Calculated properties

When interstitial Ru in amorphous GeSe (charge 0, mean over cells' lowest sites) is calculated with DD-PBE0 on r²SCAN geometries (remark: not checked against measurements; a learned potential made the glass), the incorporation energy relative to an isolated Ru atom is -6.66 eV.

We ran HSE06 ΔSCF on r²SCAN geometries on an O atom (neighbours Zn at 1.93 Å (which has 4 O), Zn at 1.95 Å (4 O), Zn at 2.00 Å (4 O), In at 2.22 Å (5 O)) in amorphous phase of In-Ga-Zn-O with 2:1:3 cation stoichiometry (defect-free, quenched sample 5) (remark: not checked against measurements; a learned potential made the glass) and found that its core-electron binding energy shift ΔCEBE of O 1s from the O mean in the defect-free film is -0.28 eV.

We ran r²SCAN on r²SCAN+rVV10 geometries on a surface Ta atom (bonded to H and 3 N, and to C of the adsorbate; level with the adsorbate-free surface's top heavy atom) beside reacted SiMe3(NMe2) (split into C4H12NSi (on Ta), CH2 (on Ta) and H (on Ta)) on bare θ-TaN(0001), ending in Ta (coverage 1.12 per nm²) (remark: the surface is metastable, as it has a lower form; other products may be lower) and found that its atoms-in-molecules (AIM) charge on Ta in the ground state is 1.04 e and its net Bader charge of the core-ionized tantalum atom, core-hole charge included is 0.44 e.

We ran r²SCAN on r²SCAN+rVV10 geometries on the reaction Se-Se + HBr → Se-Br + H-Se of one molecule with one Se-Se bond in a-GeSe2 (mean over 3 typical bonds) (remark: barely checked against measurements; a learned potential made the glass; probably about 0.2 eV too low, to judge by coupled cluster on molecules; many such bonds gave no path; at some sites the attacked bond doesn't fully break; at some sites it includes a lasting rearrangement of the glass) and found that its energy of the transition state with respect to the separated reactants (free molecule and glass) is 1.42 eV.

When Co(tmeda)Cl2* + SiI3* → Co(tmeda)Cl* + SiClI3* on CoSi2(111) (Si-terminated) (tmeda: tetramethylethylenediamine) is calculated with RPBE//rev-vdW-DF2 (remark: this method puts whole depositions too far uphill), the reaction energy for separately adsorbed reactants and products is 0.21 eV.

We ran one-shot HSE06 on r²SCAN+rVV10 orbitals and geometries on a slab model of the tetragonal HfO2 (100) surface (P42/nmc, free-standing, 8 cation layers) (indexed on a 3.6 × 3.6 × 5.2 Å cell, with 1 × (O replaced by NH) on each face per 37 Å² cell) (remark: not checked against measurements; it may have no barrier to the lower form; sensitive to the arrangement of H; only metastable; the k-mesh can miss a band edge) and found that its EA (bulk band edge, mean of both faces) is 0.90 eV.

We ran HSE06 (partly with r²SCAN force constants) + T-matrix on interstitial Fe in cubic BAs in F-43m (neutral, 2 unpaired electrons) (remark: not checked against measurements; leaves out scattering by the defect's spin or reorientation; from a small supercell, whose images affect the defect strongly) and found that its minimum resonant phonon-scattering frequency, sharp or broad, from the phase shifts δ(ω) is 6.6 THz.

When the C_S defect in freestanding single-layer 2H-MoS2 at −2% biaxial strain is calculated with rev-vdW-DF2, the q at E_F = E_VBM + E_g/2 is 0.00 e.

We ran HISS on O vacancy with added N near the amorphous Al2O3/amorphous InGa3Zn2O8 interface (2.6 Å into the amorphous InGa3Zn2O8 from interface 1) (remark: one site in one model; includes a wider rearrangement of the stack; a lower structure may be missing; its depth differs with its charge; not checked against measurements) and found that its E_b(N) at constant q = +2 (vs. free N atom, E_b > 0 means bound) is 2.64 eV and its E_b(N) at E_F = E_V of a-InGa3Zn2O8 (vs. free N atom, E_b > 0 means bound) is 2.64 eV.

We ran PBEsol on HSE06 geometries on interstitial Ir in 4H-SiC in P63mc (4H polytype, charge +2, spin 1/2, about Cs symmetry, nucleus: Si with 4 C at 1.77 to 2.05 Å and 1 Ir at 2.20 Å, 2.2 Å from the atom with the most spin, mean of 2 alike) (remark: this charge is never the stable one; sensitive to the k-mesh; the isotropic part lacks core polarization) and found that its isotropic ²⁹Si hyperfine parameter A_iso is -3.45 MHz and its silicon-29 dipolar hyperfine coupling constant (A∥ − A_iso)/2 is -7.29 MHz.

When Ru substituting for Al at the coincidence interface of NiAl(110) with N-terminated wurtzite AlN(000-1) (one solute atom per 0.93 nm², matched at 8:11 surface cells, rotated by 12.4°, AlN strained by 3.7% and -2.7%) is calculated with DFT (PBEsol) (remark: not checked against measurements; an idealized interface, with no sites tried inside the AlN), the solute segregation energy to the energetically preferred site from a substitutional site in bulk NiAl (negative if bound) is -0.68 eV.

When a B antisite on the N site in hexagonal boron nitride (net spin 0 μB at charge 0 and 1 μB at charge -1) is calculated with HISS, the ΔQ (0/-1) is 1.23 amu^½ Å and the ΔR_max between charge states 0 and -1 is 0.25 Å.